1. AlN, Be_Al-Zn_Al associate, charge +1, spin 3/2, about Cs symmetry, nucleus: Al with 4 N at 1.87 to 1.92 Å, 3.79 Å from the atom with the most spin, mean of 2 alike: PBEsol on HSE06 geometries (remark: a lower, rearranged state exists; a state with opposed spins is lower; the ground state is unsure; not a gapped ground state in this method) ²⁷Al nuclear quadrupole coupling constant (NQCC) 3.52 MHz, Voronoi atomic spin population ρ 0.001 electrons
2. θ-Al2O3, F_O-H_i associate, charge -1, spin 1/2, on the O site with 3 Al at a mean 1.83 Å, about C1 symmetry, nucleus: Al with 4 O at 1.78 to 1.83 Å, 2.61 Å from the atom with the most spin: PBEsol on HSE06 geometries (remark: this charge is never the stable one) ²⁷Al nuclear quadrupole coupling constant (NQCC) 3.78 MHz, Voronoi atomic spin population ρ 0.154 electrons